First-principles data

At the HISS level, V_O + H near the interface of a-Hf0.5Zr0.5O2 on a-SiO2 (1.2 Å into the a-Hf0.5Zr0.5O2 from interface 1) (remark: one site in one model; a nearby site is lower; a lower state of another sort isn't counted; a lower structure may be missing; the passivant doesn't stay bonded at the defect; not checked against measurements) shows a H binding energy at fixed charge state q = +2 (free-atom reference, positive = bound) of 1.24 eV.
At the r²SCAN+rVV10 level, the reaction Si-Si + HCl → Si-Cl + H-Si of one molecule with one Si-Si bond in glassy SiO_x at x = 1.5 (Si44O66 structural model) (transition state, at a typical 2.31 Å Si–Si bond, attacked Si bonded to 1 O and 3 Si, leaving Si to 3 O and 1 Si at 105°, 111° and 116° to the bond) (remark: the glass is a bond-switching model; other bonds change too) shows a partial-Hessian imaginary frequency (remaining host atoms fixed) of 722 cm-1, a d(Si_attacked–Si_leaving) of 2.54 angstrom, an interatomic distance from the attacked Si center to the Cl of the reacting molecule of 2.75 angstrom, a Cl–H distance (Cl from the molecule, H the transferred atom) of 1.84 angstrom and a Si(leaving)–H(transferred) distance of 1.83 angstrom.
At the TASK level, N_O with added H near the a-SiO2/a-InGaZnO4 interface (6.3 Å into the a-InGaZnO4 from interface 2) (remark: one site in one model; a metastable level in HSE06; the glass itself may hold the carrier; the passivant doesn't stay bonded at the defect; includes a wider rearrangement of the stack; an unsure charge correction; the same calculation in HSE06 missed its lab check) shows a +5/+4 CTL referenced to the VBM of amorphous InGaZnO4 of 0.97 eV and a +4/+3 CTL referenced to the VBM of amorphous InGaZnO4 of 0.92 eV.
According to r²SCAN ΔSCF on r²SCAN+rVV10 geometries, an O atom (in C2HF3O2; bonded to H and C; donating an H bond to O) of reacted CF3COOH (turned into C3H4F3O2 (with CH3 from the slab, on Si)) on amorphous SiO2 with 2.1 OSiMe3 and 2.1 OH per nm² (coverage 0.69 per nm²) (remark: not checked against measurements; one small patch, and a learned potential made the glass; the surface is metastable, as it has a lower form; other products may be lower) has an O 1s core-electron binding energy shift (ΔCEBE) relative to the O with bonded neighbours H and C in CF3COOH vapour of -3.42 eV, an initial-state O 1s binding-energy shift referenced to O with H and C neighbors in gas-phase CF3COOH of -2.20 eV and a ΔEFS(O 1s) relative to O bonded to H and C in gas-phase CF3COOH of -1.22 eV.
At the rev-vdW-DF2 level, substitutional Ru (for Ni) at the NiAl(110)‖BLG coincidence interface (1 solute per 1.04 nm², 9:20 surface-cell coincidence, twist 30°, graphene strain 0.8% and -1.2%) (remark: not checked against measurements; an idealized interface, with no sites tried inside the graphene) shows a solute binding energy at the most stable site relative to a substitutional site in bulk NiAl, negative if bound of 0.10 eV.
At the PBEsol on HSE06 geometries level, W incorporated on the Al sublattice in w-aluminum nitride (charge +1, spin 1, about C3v symmetry, nucleus: W with 5 N at 1.97 to 2.72 Å, part of the defect and with the most spin) (remark: transition-metal guests' couplings missed their lab check; the orbital term is left out, and may be large; the isotropic part lacks core polarization) shows an anisotropic ¹⁸³W hyperfine coupling constant b (A∥ = a + 2b) of 10.7 MHz.
According to r2SCAN, a Sb-on-Ga antisite in zinc-blende gallium antimonide (total magnetic moment 0 μB for q = +2 and 1 μB for q = +1) (remark: from an extrapolated curve; such barriers missed their lab check, and real ones can be far lower) has a ΔEb for electron capture, q = +2 (classical, from potential energy curves along the configuration coordinate) of 0.16 eV.
According to r²SCAN+rVV10, the reaction Al(acac)* + 2 F* → Al vacancy + AlF2(acac)(g) at a top Al atom (originally bonded to 6 F) on 6-coordinate surface site on α-AlF3(01-12) (simulation cell with a 1.92 nm² cross-section parallel to the surface) (remark: not checked against measurements) has an energy to desorb the etch product of 5.81 eV.